Simulation summary

| formula | case | theory | remark | E_rel with respect to O_ads [eV] |
|---|---|---|---|---|
| Pd(111) with subsurface interstitial O | O adlayer at 15.1 at./nm² (9 at./cell), most weakly held atom buried at its energetically preferred site no more than 2.15 Å down, rest of the layer still on the surface | rev-vdW-DF2 | this method missed its lab check on pure metals; a host atom moved far off its site; metastable, as a structure with a displaced host atom lies over 1 eV lower; reference state: metastable, as a structure with a displaced host atom lies over 1 eV lower | -0.89 |
| subsurface oxygen occupying an interstitial position in Sc-terminated ScSi(010) | axes c < a < b, the most weakly bound atom of an adsorbed layer of 5.2 O atoms/nm² (3 per cell), with the others left on the surface, most stable site 2.15 to 4.3 Å deep | RPBE on rescaled rev-vdW-DF2 geometries | the same calculation in rev-vdW-DF2 missed its lab check on pure metals; metastable, as a structure with a displaced host atom lies lower | 0.74 |